{"formula": "Ga2BPAs2", "sg": "Imm2", "xc": "PBEsol", "remark": "doubtful: the gap is so narrow that the bands may be inverted", "electron effective mass m* [m_0]": 0.32}
{"formula": "Ba2YZrO6", "sg": "C2/m", "case": "ε_biax = +2.25% in the (010) plane, all other strains zero", "xc": "PBEsol", "electronic DOS in a window of about ±0.2 eV centered on the Fermi energy [states/eV per atom]": 1.035, "strain energy [meV/atom]": 12.91, "half-trace of the in-plane stress tensor (compression negative) [GPa]": 5.980}
{"formula": "Zn2SnAs3", "sg": "Cc", "xc": "r2SCAN", "electronic DOS in a window of about ±0.4 eV centered on the Fermi energy [states/eV per atom]": 0.383}
{"formula": "La4Pt2Pd2As3P", "sg": "C2", "case": "-2% equibiaxial strain in (001)", "xc": "r2SCAN", "remark": "doubtful", "strain energy [meV/atom]": 15.52}
{"formula": "HfNi4S4", "sg": "I-42m", "case": "+1% biaxial strain in the (110) plane", "xc": "r2SCAN", "electronic DOS in a window of about ±0.2 eV centered on the Fermi energy [states/eV per atom]": 0.850, "strain energy [meV/atom]": 1.343, "half-trace of the in-plane stress tensor (compression negative) [GPa]": 1.295}
{"formula": "BaAu2Al2", "sg": "I4/mmm", "case": "under an applied pressure of 0.5 GPa", "xc": "optB86b-vdW", "cell volume per atom [Å³ per atom]": 22.9}
{"formula": "Sn5GeN8", "sg": "R-3m", "xc": "AK13", "direction-averaged hole mass m_h (harmonic mean) [m_0]": 0.959}
{"formula": "C8H6N2O2Te4", "sg": "P-1", "case": "-1.5% equibiaxial strain in (010)", "xc": "LDA", "electronic DOS in a window of about ±0.4 eV centered on the Fermi energy [states/eV per atom]": 0.097}